{"formula": "tetragonal MnNi₃La₂Ge₄", "sg": "P-4m2, No. 115", "case": "In substituting for Ge (site 1 of 3), 1/16 substitution", "xc": "r2SCAN+rVV10", "DOS within ~0.4 eV of EF [states/eV per atom]": 0.534, "DOS spin polarization near EF [%]": 1.75, "total spin moment ms of the cell [μB]": 14.89, "maximum local spin moment [μB]": 3.798}
{"formula": "tetragonal Nb₄Ta₃N₇", "sg": "I4/mmm, No. 139", "case": "Bi substituting for Nb (site 1 of 2), 25% Bi-doped", "xc": "HSE06", "DOS within ~0.4 eV of EF [states/eV per atom]": 0.319}
{"formula": "trigonal ordered TaMoS₁.₅Se₂.₅", "sg": "P3m1, No. 156", "xc": "r2SCAN+rVV10", "DOS within ~0.4 eV of EF [states/eV per atom]": 0.357}
{"formula": "trigonal VMo₂WSe₈", "sg": "P3m1, No. 156", "xc": "r2SCAN+rVV10", "DOS within ~0.4 eV of EF [states/eV per atom]": 0.114, "DOS spin polarization near EF [%]": -21.70, "maximum local spin moment [μB]": 1.085}
{"formula": "cubic Sn₂Ir", "sg": "Fm-3m, No. 225", "case": "Pt substituting for Ir, 1/8 substitution", "xc": "HSE06", "DOS within ~0.4 eV of EF [states/eV per atom]": 0.334}
{"formula": "monoclinic InCu₂S₃", "sg": "Cm, No. 8", "xc": "r2SCAN+SOC", "DOS within ~0.4 eV of EF [states/eV per atom]": 0.499}
{"formula": "trigonal Sn₂TaS₃Se₃", "sg": "P3m1, No. 156", "xc": "rVV10", "DOS within ~0.4 eV of EF [states/eV per atom]": 0.289, "G_VRH [GPa]": 21.34, "Young's modulus (Voigt–Reuss–Hill average) [GPa]": 54.00, "C11 [GPa]": 114.7, "C12 [GPa]": 33.43, "C13 [GPa]": 15.48}
{"formula": "tetragonal SnPt₁₂Y₃", "sg": "P4/mmm, No. 123", "case": "neutral O at an interstitial site, cell size N_atoms = 32", "xc": "HSE06", "DOS within ~0.4 eV of EF [states/eV per atom]": 0.416}